First-principles data

Formula & Symmetry & System & Functional & net spin magnetic moment per cell [Bohr magnetons] & Largest atomic spin magnetic moment [Bohr magnetons] \\
\hline
Au2O3 & Fdd2 & N substituting for O (2-fold site), 1 in 18 & optB86b-vdW & 1 & 0.576 \\